Computed values

DFT-r2SCAN gives Al3MgC3 (P6_3/mmc, no. 194) a net moment of 0.09 μB/atom. DFT-r2SCAN predicts that CoLa2Ge (Pmmn, no. 59) has a net moment of 0.00 μB/atom. r²SCAN+rVV10 gives CsSb4O6I (P6/mmm, no. 191) a net moment of 0.00 μB/atom. DFT-r2SCAN predicts that AlLi5O4 (Ccc2, no. 37) has a net moment of 0.00 μB/atom. DFT-r2SCAN predicts that Ga2SrB2O7 (Cmcm, no. 63) has a net moment of 0.00 μB/atom. DFT-r2SCAN gives ZnAl8As9 (Imm2) a net moment of 0.00 μB/atom. DFT-r2SCAN gives Th3YN5 (P3m1, no. 156) a net moment of 0.00 μB/atom. DFT-r2SCAN gives Rh5ScBa4 (Cmmm, no. 65) (remark: the magnetic order is undecided) a net moment of 0.05 μB/atom.